Calculated properties

We ran r²SCAN on Gd₆O₁₂Os (R3̄) and found that its other spins edge below the valence band top is 0.97 eV and its other spins edge above the conduction band bottom is 0.59 eV.
We ran r²SCAN on EuF₆Fr₃ (R3̄m) and found that its other spins edge below the valence band top is 1.69 eV and its other spins edge above the conduction band bottom is 3.27 eV.
When CuF₆PbPd (C2) is calculated with r2SCAN+U, the other spins edge below the valence band top is 0.01 eV and the other spins edge above the conduction band bottom is 0.31 eV.
We ran r2SCAN+rVV10 on PdS2O6F2 (P-3) and found that its other spins edge below the valence band top is 0.64 eV and its other spins edge above the conduction band bottom is 3.09 eV.
When La₂N₅PuTa (Cmc2₁) is calculated with r²SCAN, the other spins edge below the valence band top is 0.96 eV and the other spins edge above the conduction band bottom is 0.30 eV.
We ran r2SCAN+U on CaCl₈Li₂Pu (P1̄) and found that its other spins edge below the valence band top is 0.04 eV and its other spins edge above the conduction band bottom is 1.05 eV.
We ran r2SCAN+rVV10 on Cs₃NpSe₈Y₃ (R3̄m) and found that its other spins edge below the valence band top is 0.19 eV and its other spins edge above the conduction band bottom is 0.81 eV.
When FeNiO₃ (R3) is calculated with r2SCAN+U, the other spins edge below the valence band top is 0.06 eV and the other spins edge above the conduction band bottom is 1.04 eV.